Simulation summary

α-quartz SiO2 in P3221, interstitial Au, charge +2, spin 1/2, about C2 symmetry, nucleus: O with 2 Si at 1.64 to 1.66 Å, 2.47 Å from the atom with the most spin, mean of 2 alike / DD-PBE0 on HSE06 geometries / isotropic ¹⁷O hyperfine coupling a -32.0 MHz / axial ¹⁷O hyperfine coupling b (A∥ = a + 2b) -11.7 MHz / net spin on the atom (in its Voronoi cell) 0.063 electrons
monoclinic HfO2 in P2_1/c, pair made of H in an interstitial position and Hf-site Al, charge +1, spin 1/2, about C1 symmetry, nucleus: O with 3 Hf at 2.05 to 2.15 Å, 2.61 Å from the atom with the most spin / DD-PBE0 on HSE06 geometries (remark: a lower, rearranged state exists) / isotropic ¹⁷O hyperfine coupling a -12.0 MHz / axial ¹⁷O hyperfine coupling b (A∥ = a + 2b) -14.7 MHz / net spin on the atom (in its Voronoi cell) 0.086 electrons